Calculated properties

When the (001) face of KSbS2 in C2/c (film thickness 14.6 Å) is calculated with r2SCAN, the ionization potential is 4.87 eV. When the (11-20) surface of Al4PAs2Sb in R3m (10.2 Å film) is calculated with HSEsol, the ionization potential is 5.47 eV. When the (10-10) face of wurtzite beryllium oxide in P63mc (film thickness 9.3 Å) is calculated with revTPSS, the ionization potential is 7.07 eV. We ran PBE on a sheet of W12PS11Se12 (remark: doubtful) and found that its ionization potential is 5.03 eV. When a freestanding sheet of ordered SnSe0.25S1.75 is calculated with LDA (remark: doubtful), the ionization potential is 6.67 eV. When a sheet of H2CuSO5 in P-1 (1 layer) is calculated with LDA+U, the ionization potential is 7.64 eV. We ran HSE06 on a sheet of AlBN2 and found that its ionization potential is 6.16 eV. When a freestanding sheet of ordered In0.5Ga0.5S in R3m (N = 4 layers) is calculated with LDA (remark: doubtful), the ionization potential is 6.27 eV. When the (010) surface of Ga3Al3As3Bi2Sb in Cm (12.8 Å film) is calculated with PBE, the ionization potential is 4.46 eV. We ran HSE06@PBE on the (010) surface of CaHgF4 in Cmmm (11.1 Å film) and found that its ionization potential is 8.54 eV. We ran rSCAN on the (11-20) face of cadmium tin arsenide (CdSnAs2) in R-3m (film thickness 4.0 Å) and found that its ionization potential is 5.33 eV. We ran LDA on a freestanding sheet of PbSnS2 in Amm2 (N = 3 layers) (remark: doubtful) and found that its ionization potential is 3.34 eV. We ran r2SCAN on the (11-20) face of PdPtF6 in R-3 (film thickness 7.9 Å) and found that its ionization potential is 8.05 eV. When a sheet of Ge2SbInS5 in P3m1 (1 layer) is calculated with rVV10 (remark: doubtful), the ionization potential is 5.75 eV. We ran revTPSS on the (11-20) surface of Pb2SeTe in R-3m (4.4 Å film) and found that its ionization potential is 4.76 eV. We ran HSE06 on the (110) face of niobium nitride (NbN) in I41md (film thickness 6.1 Å) and found that its ionization potential is 3.13 eV. When a freestanding sheet of Sb2SSeTe in P21/m (layer number N = 1) is calculated with r2SCAN+rVV10, the ionization potential is 5.26 eV. When the (11-20) face of Be3ZnS2Te2 in R3m (film thickness 7.7 Å) is calculated with r2SCAN, the ionization potential is 5.74 eV. When the (010) face of monoclinic hafnium oxide in P21/c (film thickness 5.2 Å) is calculated with HSE06@PBE, the ionization potential is 5.07 eV. When a thin (001)-oriented layer of silica (SiO2) (around 9 Å in thickness) is calculated with r2SCAN, the ionization potential is 8.50 eV. As measured, Bi2O2Se (I4/mmm) has an ionisation energy of 5.1 eV (n-type, valence band level). We ran r2SCAN+rVV10 on the (101) surface of Bi2O2Se in I4/mmm (3.7 Å film) and found that its ionization potential is 5.26 eV. When the (110) face of zinc-blende titanium carbide in F-43m (film thickness 11.7 Å) is calculated with PBEsol, the ionization potential is 3.55 eV. When the (110) face of zinc-blende aluminum phosphide (film thickness 7.8 Å) is calculated with RPBE+D3, the ionization potential is 5.70 eV. We ran revPBE+D3(BJ) on a freestanding sheet of ordered GaTe0.5Se0.5 in R3m (layer number N = 1) (remark: doubtful) and found that its ionization potential is 4.96 eV. When a freestanding sheet of BiSbTe3 in R3m (N = 2 layers) is calculated with PBE+D3(BJ) (remark: doubtful), the ionization potential is 4.83 eV. We ran r2SCAN+D3(BJ) on the (010) surface of Ag3SnP7 in P21/m (11.0 Å film) and found that its ionization potential is 5.24 eV. We ran rev-vdW-DF2 on a freestanding sheet of SnBiSbS4 in R3m (layer number N = 1) (remark: doubtful) and found that its ionization potential is 6.13 eV. We ran PBE on a freestanding sheet of ordered GaSe0.5S0.5 (remark: doubtful) and found that its ionization potential is 5.39 eV. When the (010) face of ordered Sn0.5Si0.5O2 in Cmmm (film thickness 12.9 Å) is calculated with PBEsol, the ionization potential is 7.32 eV. We ran HSEsol on a freestanding sheet of ordered SnS1.5Se0.5 in Pm (layer number N = 1) (remark: doubtful) and found that its ionization potential is 6.83 eV. We ran PBE+D3(BJ) on the (100) face of Cu2GaBS4 in I-4 (film thickness 12.7 Å) and found that its ionization potential is 5.44 eV. When the (100) surface of lautite (CuAsS) in Pnma (11.3 Å film) is calculated with BLYP, the ionization potential is 4.14 eV.